Formula & Space group & System & Theory & Remark & Result \\
\hline
Ca3ZnO & R-3m & Cl on the O site, 1-in-7 replacement & DFT-LDA & doubtful: it includes the strain energy of another functional's geometry & substitutional energy 3.62 eV \\
Rb2CuAuCl6 & I4/mmm & (100) face, d_slab = 3.5 Å & r2SCAN meta-GGA & - & theoretical Eg^dir 0.296 eV \\